DFT results

compound  system  functional  remark  ⁶⁷Zn quadrupole coupling constant (C_Q) [MHz]
low-density amorphous InGaZnO4 (4.75 g/cm³)  Zn atom (bonded to 3 O; to 4 O without the defect; 2.45 Å from the defect) at an O vacancy holding two H (charge +2; as one H on metal and a hydroxyl; the missing O was bonded to 1 Ga and 2 Zn; nearest metals Ga at 1.8 Å, Zn at 2.5 Å, Zn at 2.8 Å, In at 3.1 Å and Ga at 3.7 Å)  HSE06 on r²SCAN geometries  such values missed their lab check; a learned potential made the glass  52.6